Computed values

Within r2SCAN ΔSCF on r2SCAN+rVV10 geometries, a surface Ga atom (bonded to H and 3 N; 0.1 Å below the adsorbate-free surface's top heavy atom) beside reacted B2H6 (rearranged) on clean GaN(10-10) (surface coverage 1.01 nm⁻²) (remark: its lab check passed, but had no case like this; its calibration, in a metal, may not carry over; other products may be lower) is found to have a BE(Ga 2p3/2) relative to E_vac of the surface prior to adsorption (single-line experimental calibration) of 1122.47 eV.